First-principles data

* PtTe2 (P6_3mc), 2D sheet, 2 layers: r2SCAN+D3(BJ) density of states within about 0.2 eV of the Fermi energy 0.276 states/eV per atom
* YAgCu (I4mm), (110) surface plane, 7.5 Å film: OFR2 work function 3.44 eV